Simulation summary

| crystal | case | theory | remark | result |
|---|---|---|---|---|
| missing As atom near the Al₂O₃/GaAs(001) interface, As-terminated on the GaAs side | 6.5 Å into the GaAs from interface 1, the upper As-terminated (001) face of GaAs against Al2O3, at a site bonded to 4 Ga | HSE06 hybrid DFT | one site in one model; a metastable level; the defect moves or rebonds away from this site; not converged with the cell's size; this method missed its lab check; includes rebonding | vertical level above valence band of GaAs (charge -2 to -1) 0.26 eV; relaxation energy after the vertical transition (charge -2 to -1) 0.82 eV; mass-weighted displacement ΔQ between the charge states (-1/-2) 12.3 amu^½ Å |
| a P vacancy near the interface of pseudomorphic In0.5Ga0.5P on GaAs(001) | 0.7 Å into the In0.5Ga0.5P from interface 1, at a site bonded to 3 Ga + 1 In | HSE06 hybrid DFT | one site in one model; one charge is only metastable; this method missed its lab check; includes rebonding | vertical level above valence band of GaAs (charge +2 to +1) 0.21 eV; relaxation energy after the vertical transition (charge +2 to +1) 0.69 eV; mass-weighted displacement ΔQ between the charge states (+2/+1) 9.1 amu^½ Å |
| O vacancy close to the GaAs(110)/HfO₂ interface | 3.2 Å into the amorphous HfO2 from interface 1, the upper (110) face of GaAs against HfO2, at a site bonded to 4 Hf | HSE06 hybrid DFT | one site in one model; this method missed its lab check | vertical level above valence band of GaAs (charge +1 to 0) 1.39 eV; relaxation energy after the vertical transition (charge +1 to 0) 0.95 eV; vertical level above valence band of GaAs (charge 0 to +1) -0.46 eV; relaxation energy after the vertical transition (charge 0 to +1) 0.90 eV; mass-weighted displacement ΔQ between the charge states (+1/0) 5.4 amu^½ Å |